Computed values

crystal; system; theory; remark; E_el(doublet) − E_el(quartet) [eV]
gaseous FeI2(CO)2⁺; quartet, rearranged, cation of: dicarbonyldiiodoiron; ωB97M-V//ωB97X-D3(BJ); "the doublet is spin-contaminated, so the true gap may differ much; spin-contaminated"; 0.50
gaseous TiH; name: titanium monohydride; r²SCAN-D4//ωB97X-D3(BJ); the doublet is spin-contaminated, so the true gap may differ much; 0.59
gaseous Mo(MeCp)2⁺; quartet, cation of: bis(methylcyclopentadienyl)molybdenum; PBE0-D3(BJ)//ωB97X-D3(BJ); the doublet is spin-contaminated, so the true gap may differ much; 0.55
gaseous IrF⁺; quartet, cation of: iridium monofluoride; B2GP-PLYP-D3(BJ)//ωB97X-D3(BJ); the doublet is spin-contaminated, so the true gap may differ much; 0.46
gaseous RhCl2Br⁺; quartet, cation of: bromodichlororhodium; PBE0-D3(BJ)//ωB97X-D3(BJ); a ground state's spin is unsure; 0.22
gaseous Mo(CO)2(N2)⁺; quartet, cation of: dicarbonyl(dinitrogen)molybdenum; PBE0-D3(BJ)//ωB97X-D3(BJ); a ground state's spin is unsure; 0.07
gaseous ZrCpCl⁻; quartet, anion of: chloro(cyclopentadienyl)zirconium; PBE0-D3(BJ)//ωB97X-D3(BJ); "the doublet is spin-contaminated, so the true gap may differ much; a ground state's spin is unsure"; 0.23
gaseous CoCp⁺; quartet, cation of: (cyclopentadienyl)cobalt; PBE0-D3(BJ)//ωB97X-D3(BJ); the doublet is spin-contaminated, so the true gap may differ much; 0.54
gaseous Ru(OAc)2⁺; quartet, cation of: bis(acetato)ruthenium; ωB97M-V//ωB97X-D3(BJ); -; 0.25
gaseous ReO(NH2)⁺; quartet, cation of: amidooxorhenium; PBE0-D3(BJ)//ωB97X-D3(BJ); -; 0.49
gaseous IrS; name: iridium monosulfide; B2GP-PLYP-D3(BJ)//ωB97X-D3(BJ); the doublet is spin-contaminated, so the true gap may differ much; 0.48
gaseous MoO(acac)2⁻; quartet, anion of: bis(acetylacetonato)oxomolybdenum; PBE0-D3(BJ)//ωB97X-D3(BJ); a ground state's spin is unsure; 0.23
gaseous OsF3; name: osmium trifluoride; PBE0-D3(BJ)//ωB97X-D3(BJ); the doublet is spin-contaminated, so the true gap may differ much; 0.39
gaseous MoCp2⁺; quartet, cation of: bis(cyclopentadienyl)molybdenum; PBE0-D3(BJ)//ωB97X-D3(BJ); the doublet is spin-contaminated, so the true gap may differ much; 0.57
gaseous MoBr4⁻; quartet, anion of: molybdenum tetrabromide; ωB97M-V//ωB97X-D3(BJ); the doublet is spin-contaminated, so the true gap may differ much; 0.42
gaseous TiCpCl⁻; quartet, anion of: chloro(cyclopentadienyl)titanium; r²SCAN-D4//ωB97X-D3(BJ); "the doublet is spin-contaminated, so the true gap may differ much; a ground state's spin is unsure"; 0.31
gaseous RhCl3⁻; quartet, anion of: rhodium trichloride; r²SCAN-D4//ωB97X-D3(BJ); a ground state's spin is unsure; 0.09
gaseous Co(NH2)⁻; quartet, anion of: amidocobalt; ωB97M-V//ωB97X-D3(BJ); the doublet is spin-contaminated, so the true gap may differ much; 0.49
gaseous CoOCl⁺; quartet, cation of: chlorooxocobalt; B2GP-PLYP-D3(BJ)//ωB97X-D3(BJ); "the doublet is spin-contaminated, so the true gap may differ much; a ground state's spin is unsure; spin-contaminated; an electronic state is unsure"; -0.15
gaseous NbFCl2⁻; quartet, anion of: dichlorofluoroniobium; ωB97M-V//ωB97X-D3(BJ); the doublet is spin-contaminated, so the true gap may differ much; 0.32
gaseous Fe(C6H6)⁻; quartet, anion of: (benzene)iron; B2GP-PLYP-D3(BJ)//ωB97X-D3(BJ); "the doublet is spin-contaminated, so the true gap may differ much; a ground state's spin is unsure"; 0.22
gaseous Ta(OMe)⁻; quartet, anion of: methoxotantalum; r²SCAN-D4//ωB97X-D3(BJ); the doublet is spin-contaminated, so the true gap may differ much; 0.41
gaseous MnBr(CO)2⁻; quartet, anion of: bromodicarbonylmanganese; B2GP-PLYP-D3(BJ)//ωB97X-D3(BJ); "the doublet is spin-contaminated, so the true gap may differ much; a ground state's spin is unsure"; -0.01
gaseous NbMe2; name: dimethylniobium; ωB97M-V//ωB97X-D3(BJ); the doublet is spin-contaminated, so the true gap may differ much; 0.32